{"formula": "amorphous Si4O5N2", "case": "reaction Si-N + HCl → Si-Cl + H-N of one molecule with one Si-N bond, at one 1.62 Å bond picked for a low transition state, with the attacked Si bonded to 4 N, and the leaving N to 2 Si at an angle of 142° to the bond", "xc": "PBE0-D3(BJ) on r²SCAN+rVV10 geometries", "remark": "not checked against measurements; a learned potential made the glass", "encounter complex energy relative to the infinitely separated molecule and glass [eV]": -0.43}